DFT results

Mo_5 on clean β-Si3N4(0001), most stable 3D or vertical isomer / r2SCAN+rVV10 (remark: an atom lies within the surface; the surface is metastable, as it has a lower form) / shortest Mo-Mo distance within the cluster: 2.36 Å / shortest distance to a surface N atom: 2.16 Å / net Bader charge on the cluster: 2.51 e / net Hirshfeld spin moment on the cluster: 0.0 μB / adhesion energy against the free cluster frozen in this shape (positive if bound): 14.79 eV
Mo5 cluster adsorbed on clean TiC(100), lowest-energy 2D structure, lying flat / r2SCAN+rVV10 (remark: the program warned about an electronic state) / shortest Mo-Mo distance within the cluster: 2.27 Å / shortest distance to a surface C atom: 1.95 Å / net Bader charge on the cluster: 1.03 e / net Hirshfeld spin moment on the cluster: 3.6 μB / adhesion energy against the free cluster frozen in this shape (positive if bound): 13.04 eV
Mo_3 cluster on 1L-MoS2, lowest-energy 2D structure, lying flat / r2SCAN+rVV10 (remark: the flat form isn't level) / shortest Mo-Mo distance within the cluster: 2.09 Å / shortest distance to a surface S atom: 2.28 Å / net Bader charge on the cluster: 1.45 e / net Hirshfeld spin moment on the cluster: 1.3 μB / adhesion energy against the free cluster frozen in this shape (positive if bound): 3.70 eV
Mo_n cluster (n = 4) adsorbed on a 1T-phase SnS2 monolayer, lowest-energy 2D structure, lying flat / r2SCAN+rVV10 (remark: the flat form isn't level) / shortest Mo-Mo distance within the cluster: 2.18 Å / shortest distance to a surface S atom: 2.34 Å / net Bader charge on the cluster: 2.58 e / net Hirshfeld spin moment on the cluster: 0.0 μB / adhesion energy against the free cluster frozen in this shape (positive if bound): 7.61 eV
3-atom Mo cluster on bare Si0.5Ge0.5(100), with buckled dimers (p(2×2)), most stable 3D or vertical isomer / r2SCAN+rVV10 (remark: may include a change of the surface itself; an atom lies within the surface) / shortest Mo-Mo distance within the cluster: 2.23 Å / shortest distance to a surface Si atom: 2.50 Å / net Bader charge on the cluster: 1.18 e / net Hirshfeld spin moment on the cluster: 0.1 μB / adhesion energy against the free cluster frozen in this shape (positive if bound): 9.23 eV
a 5-atom Mo cluster on monolayer WS2, lowest flat-lying form / r2SCAN+rVV10 / shortest Mo-Mo distance within the cluster: 2.06 Å / shortest distance to a surface S atom: 2.42 Å / net Bader charge on the cluster: 1.15 e / net Hirshfeld spin moment on the cluster: 0.0 μB / adhesion energy against the free cluster frozen in this shape (positive if bound): 4.15 eV
6-atom Mo cluster on single-layer hexagonal BN, most stable 3D or vertical isomer / r2SCAN+rVV10 / shortest Mo-Mo distance within the cluster: 2.17 Å / shortest distance to a surface N atom: 2.30 Å / net Bader charge on the cluster: 0.70 e / net Hirshfeld spin moment on the cluster: 0.0 μB / adhesion energy against the free cluster frozen in this shape (positive if bound): 2.42 eV
cluster of 6 Mo atoms on Al(111), most stable 3D or vertical isomer / r2SCAN+rVV10 / shortest Mo-Mo distance within the cluster: 2.36 Å / shortest distance to a surface Al atom: 2.53 Å / net Hirshfeld spin moment on the cluster: 0.0 μB / adhesion energy against the free cluster frozen in this shape (positive if bound): 12.62 eV
Mo4 cluster adsorbed on clean ZrN(100), lowest-energy 2D structure, lying flat / r2SCAN+rVV10 / shortest Mo-Mo distance within the cluster: 2.47 Å / shortest distance to a surface N atom: 2.04 Å / net Bader charge on the cluster: -0.43 e / net Hirshfeld spin moment on the cluster: 3.4 μB / adhesion energy against the free cluster frozen in this shape (positive if bound): 9.96 eV
a 6-atom Mo cluster on bare GaN(10-10), lowest flat-lying form / r2SCAN+rVV10 (remark: the flat form isn't level) / shortest Mo-Mo distance within the cluster: 2.20 Å / shortest distance to a surface N atom: 1.97 Å / net Bader charge on the cluster: 1.79 e / net Hirshfeld spin moment on the cluster: 2.7 μB / adhesion energy against the free cluster frozen in this shape (positive if bound): 11.72 eV
Mo3 cluster adsorbed on clean NiAl(110), most stable 3D or vertical isomer / r2SCAN+rVV10 / shortest Mo-Mo distance within the cluster: 2.19 Å / shortest distance to a surface Ni atom: 2.47 Å / net Bader charge on the cluster: 0.11 e / net Hirshfeld spin moment on the cluster: 1.7 μB / adhesion energy against the free cluster frozen in this shape (positive if bound): 6.01 eV
cluster of 6 Mo atoms on Cu(100), lowest-energy 2D structure, lying flat / r2SCAN+rVV10 / shortest Mo-Mo distance within the cluster: 2.16 Å / shortest distance to a surface Cu atom: 2.56 Å / net Bader charge on the cluster: 1.08 e / net Hirshfeld spin moment on the cluster: 0.0 μB / adhesion energy against the free cluster frozen in this shape (positive if bound): 13.15 eV
Mo_2 cluster on 1L-MoTe2, lowest-energy 2D structure, lying flat / r2SCAN+rVV10 / shortest Mo-Mo distance within the cluster: 2.03 Å / shortest distance to a surface Te atom: 2.89 Å / net Bader charge on the cluster: 0.37 e / net Hirshfeld spin moment on the cluster: 0.2 μB / adhesion energy against the free cluster frozen in this shape (positive if bound): 1.37 eV
Mo_3 on TiN(111) whose next N layer is fully replaced by F, lowest-energy 2D structure, lying flat / r2SCAN+rVV10 (remark: an idealized termination) / shortest Mo-Mo distance within the cluster: 2.09 Å / shortest distance to a surface F atom: 2.22 Å / net Bader charge on the cluster: 0.95 e / net Hirshfeld spin moment on the cluster: 1.0 μB / adhesion energy against the free cluster frozen in this shape (positive if bound): 1.41 eV
a 2-atom Mo cluster on hydroxylated monoclinic HfO2(-111), with 2.3 terminal OH and 2.3 bridging OH per nm², lowest flat-lying form / r2SCAN+rVV10 / shortest Mo-Mo distance within the cluster: 2.01 Å / shortest distance to a surface O atom: 2.12 Å / net Bader charge on the cluster: 0.34 e / net Hirshfeld spin moment on the cluster: 0.0 μB / adhesion energy against the free cluster frozen in this shape (positive if bound): 2.45 eV
2-atom Mo cluster on bare NiSi(010), in the setting Pnma, whose b is the shortest axis, best structure found, including reacted configurations / r2SCAN+rVV10 (remark: may include a change of the surface itself; it reacts with the surface, and a lower structure may well be missing; the thin slab distorts; the surface is metastable, as it has a lower form) / shortest Mo-Mo distance within the cluster: 3.12 Å / shortest distance to a surface Si atom: 2.36 Å / net Bader charge on the cluster: 0.42 e / net Hirshfeld spin moment on the cluster: 0.0 μB / adhesion energy against the free cluster frozen in this shape (positive if bound): 9.80 eV